First-principles data

compound, case, theory, remark, result
"Ta-substituted 2H-MoS2 (P63/mmc, 3.12% of Mo replaced, N_Ta = 5.8×10²⁰ cm⁻³)", "non-SOC calculation, bulk layered phase, ordered array of charge-neutral dopants, undoped lattice constants from r2SCAN+rVV10", TASK on r2SCAN+rVV10 geometries, the same calculation in HSE06 missed its lab check; the band edge that is followed isn't the host's outermost in this method, calculated change in the band gap (undoped host with as many holes in jellium) 0.005 eV
F-43m phase of BP with Si-for-B substitution at 3.12% of the B positions (doping level 1.3×10²¹ cm⁻³), "periodic neutral impurities, r2SCAN lattice of the undoped host, spin-orbit coupling neglected", r2SCAN, the same calculation in HSE06 missed its lab check, calculated change in the band gap (undoped host with as many electrons in jellium) -0.010 eV; optical effective mass (undoped host with as many electrons in jellium) 0.413 m_e; unscreened plasma energy (undoped host with as many electrons in jellium) 2.11 eV
"substitutionally C-doped InAlP2 (P-4m2, 6.25% of P sites, 1.4×10²¹ cm⁻³)", "ordered alloy supercell, periodic charge-neutral doping, pristine r2SCAN lattice constants, SOC not included", HSE06 on r2SCAN geometries, this method missed its lab check, calculated change in the band gap (undoped host with as many holes in jellium) 0.011 eV; optical effective mass (undoped host with as many holes in jellium) 0.664 m_e; unscreened plasma energy (undoped host with as many holes in jellium) 1.68 eV
"Cl-doped HfS2 (P3̅m1), 2.08% Cl_S, 6.2×10²⁰ cm⁻³", "non-SOC calculation, bulk layered phase, ordered array of charge-neutral dopants, undoped lattice constants from r2SCAN+rVV10", HSE06 on r2SCAN+rVV10 geometries, this method missed its lab check, calculated change in the band gap (undoped host with as many electrons in jellium) -0.010 eV; optical effective mass (undoped host with as many electrons in jellium) 0.653 m_e; unscreened plasma energy (undoped host with as many electrons in jellium) 1.14 eV
InAlP2 (P-4m2) with Se on 3.12% of the P sites (6.8×10²⁰ cm⁻³), "ordered alloy, periodic array of neutral dopants, at the undoped r2SCAN lattice, no spin-orbit coupling", HSE06 on r2SCAN geometries, this method missed its lab check, calculated change in the band gap (undoped host with as many electrons in jellium) -0.042 eV
wurtzite CdSe (P63mc) with Al on 1.39% of the Cd sites (2.4×10²⁰ cm⁻³), "periodic array of neutral dopants, at the undoped r2SCAN+rVV10 lattice, no spin-orbit coupling", LAK on r2SCAN geometries, the same calculation in HSE06 missed its lab check, calculated change in the band gap (undoped host with as many electrons in jellium) -0.001 eV; rise of the absorption edge (undoped host with as many electrons in jellium) 0.828 eV; optical effective mass (undoped host with as many electrons in jellium) 0.269 m_e; unscreened plasma energy (undoped host with as many electrons in jellium) 1.12 eV
"Se-substituted InN (P63mc, N-site dopant fraction 2.78%, dopant density 8.9×10²⁰ cm⁻³)", "periodic neutral impurities, r2SCAN lattice of the undoped host, spin-orbit coupling neglected", HSE06 on r2SCAN geometries, this method missed its lab check, calculated change in the band gap (undoped host with as many electrons in jellium) -0.088 eV; rise of the absorption edge (undoped host with as many electrons in jellium) 1.678 eV; optical effective mass (undoped host with as many electrons in jellium) 0.381 m_e; unscreened plasma energy (undoped host with as many electrons in jellium) 1.80 eV
"InP:Mn (F-43m, N_Mn = 6.1×10²⁰ cm⁻³, 3.12% of In sites)", "periodic array of neutral dopants, undoped r2SCAN+rVV10 lattice, site symmetry -43m, no SOC", TASK on r2SCAN geometries, the same calculation in HSE06 missed its lab check, calculated change in the band gap (undoped host with as many holes in jellium) 0.015 eV; rise of the absorption edge (undoped host with as many holes in jellium) 0.343 eV; optical effective mass (undoped host with as many holes in jellium) 0.500 m_e; unscreened plasma energy (undoped host with as many holes in jellium) 1.30 eV
MgZnO2 (Pmc21) with Al on 6.25% of the Zn sites (1.3×10²¹ cm⁻³), "ordered alloy, periodic array of neutral dopants, at the undoped r2SCAN lattice, no spin-orbit coupling", HSE06 on r2SCAN geometries, this method missed its lab check, calculated change in the band gap (undoped host with as many electrons in jellium) -0.164 eV; rise of the absorption edge (undoped host with as many electrons in jellium) 0.994 eV; optical effective mass (undoped host with as many electrons in jellium) 0.473 m_e; unscreened plasma energy (undoped host with as many electrons in jellium) 1.96 eV
InGaZnO4 (space group R3m) with 4% Ta substitution on the Ga sublattice (4.9×10²⁰ cm⁻³), "periodically doped crystal, Ga and Zn segregated by layer, neutral dopants, cell held at the pristine r2SCAN size and shape, no spin-orbit interaction", LAK on r2SCAN geometries, the same calculation in HSE06 missed its lab check, calculated change in the band gap (undoped host with as many electrons in jellium) 0.012 eV; rise of the absorption edge (undoped host with as many electrons in jellium) 1.133 eV; optical effective mass (undoped host with as many electrons in jellium) 0.415 m_e; unscreened plasma energy (undoped host with as many electrons in jellium) 1.81 eV
"tungsten-doped c-SrTiO3 (Pm-3m) (W on 12.5% of Ti sites, 2.1×10²¹ W atoms per cm³)", "periodic neutral impurities, r2SCAN lattice of the undoped host, spin-orbit coupling neglected", r2SCAN, the same calculation in HSE06 missed its lab check, calculated change in the band gap (undoped host with as many electrons in jellium) 0.352 eV; optical effective mass (undoped host with as many electrons in jellium) 0.859 m_e; unscreened plasma energy (undoped host with as many electrons in jellium) 2.59 eV
InGaZnO4 in the R3m structure with 11.1% As occupancy of the Zn positions (dopant density 1.4×10²¹ cm⁻³), "crystal whose Ga and Zn sit in distinct layers, charge-neutral dopants in a periodic supercell, lattice of the undoped host from r2SCAN, local symmetry 1, spin-orbit omitted", LAK on r2SCAN geometries, "the same calculation in HSE06 missed its lab check; another form is close in energy, and other methods may prefer it", calculated change in the band gap (undoped host with as many electrons in jellium) 0.017 eV; rise of the absorption edge (undoped host with as many electrons in jellium) 1.343 eV; optical effective mass (undoped host with as many electrons in jellium) 0.465 m_e; unscreened plasma energy (undoped host with as many electrons in jellium) 2.01 eV
"CdTe:Li (F-43m, N_Li = 4.5×10²⁰ cm⁻³, 3.12% of Cd sites)", "periodic dopant array, charge state q = 0, cell fixed to the undoped r2SCAN+rVV10 lattice, no SOC", TASK on r2SCAN geometries, the same calculation in HSE06 missed its lab check, calculated change in the band gap (undoped host with as many holes in jellium) 0.016 eV; rise of the absorption edge (undoped host with as many holes in jellium) 0.257 eV; optical effective mass (undoped host with as many holes in jellium) 0.622 m_e; unscreened plasma energy (undoped host with as many holes in jellium) 1.00 eV
"magnesium-doped c-BN (F-43m) (Mg on 6.25% of B sites, 5.3×10²¹ Mg atoms per cm³)", "periodic neutral impurities, r2SCAN lattice of the undoped host, spin-orbit coupling neglected", LAK on r2SCAN geometries, the same calculation in HSE06 missed its lab check, calculated change in the band gap (undoped host with as many holes in jellium) 0.107 eV; optical effective mass (undoped host with as many holes in jellium) 0.758 m_e; unscreened plasma energy (undoped host with as many holes in jellium) 3.11 eV
Zn2SnO4 (P4122) with 6.25% Ce substitution for Zn (1.5×10²¹ cm⁻³), "neutral dopants periodically arranged on sites of symmetry 2 with 4-fold oxygen coordination, undoped lattice constants from r2SCAN, SOC omitted", TASK on r2SCAN geometries, the same calculation in HSE06 missed its lab check, calculated change in the band gap (undoped host with as many electrons in jellium) -0.055 eV; rise of the absorption edge (undoped host with as many electrons in jellium) 1.244 eV; optical effective mass (undoped host with as many electrons in jellium) 0.481 m_e; unscreened plasma energy (undoped host with as many electrons in jellium) 2.10 eV
GaAlAs2 in the P-4m2 structure with 3.12% substitution of As by Te (6.8×10²⁰ cm⁻³), "ordered alloy supercell, periodic charge-neutral doping, pristine r2SCAN lattice constants, SOC not included", LAK on r2SCAN geometries, the same calculation in HSE06 missed its lab check, calculated change in the band gap (undoped host with as many electrons in jellium) -0.003 eV